Simulation summary

Task: estimate the r²SCAN+rVV10 result for a 3-atom Ni cluster on 4H-SiC(0001), with one H on each top Si atom (lowest form found, including any reaction with the surface) (remark: it reacts with the surface, and a lower structure may well be missing).
Answer: shortest Ni-Ni distance within the cluster 2.53 Å, shortest distance to a surface H atom 1.57 Å, net Bader charge on the cluster 0.11 e, net Hirshfeld spin moment on the cluster 0.0 μB and adhesion energy against the free cluster frozen in this shape (positive if bound) 6.41 eV